Simulation summary

- amorphous HfO2 with 6.7 OH per nm², reaction C5H9O2* + H2O → tBuCOOH + OH* at a full inhibitor layer of pivalic acid (bound by tBuCOOH + OH* → C5H9O2* + H2O; 3.3 per nm²), 1.19 nm² cell, gas at 10 Pa: transition-state theory on optB88-vdW//r²SCAN+rVV10 (remark: r2SCAN+rVV10 missed its lab check on layers' densities and losses; a higher saddle may lie on the way; includes a rearrangement of the surface; one patch of a glass that a learned potential made) Arrhenius activation energy of the surface reaction starting from the adsorbed state at 250 °C 0.95 eV, log k (base 10, k in s⁻¹) for the surface reaction from the adsorbed state at 250 °C 3.4